First-principles data

At the r2SCAN+rVV10 level, a surface Ti atom (bonded to 5 O; 1.4 Å below the surface's top heavy atom; one of 6 alike) of bare TiO2 rutile (110) surface shows a d_min(Ti–O) of 1.80 Å and a largest bond length d(Ti–O) of 1.94 Å.

According to r2SCAN+rVV10, a surface Ti atom (bonded to 3 O, and to O and N of the adsorbate; 0.8 Å above the adsorbate-free surface's top heavy atom) beside intact adsorbed NO on O/TiN(111) (1 ML in bulk-continuation N sites, 1/3 of the O present as OH) (adsorbed at a surface density of 1.08 × 10¹⁴ per cm²) (remark: an idealized termination; a bond of the surface opens) has a d_min(Ti–O) of 1.83 Å, a largest bond length d(Ti–O) of 1.89 Å, a distance from surface Ti to the bonded O atom of the adsorbate of 1.86 Å and a distance from surface Ti to the bonded N atom of the adsorbate of 2.06 Å.